{"formula": "K interstitial in a-TiSi2O6", "case": "q = +1, cell-to-cell mean", "xc": "r2SCAN meta-GGA", "remark": "a learned potential made the glass", "Bader charge of K (at the start of migration) [e]": 0.92, "net spin moment (at the start of migration) [μB]": 0, "distance from K to its nearest atom (at the start of migration) [Å]": 2.79, "strain energy of the glass (at the start of migration) [eV]": 0.26}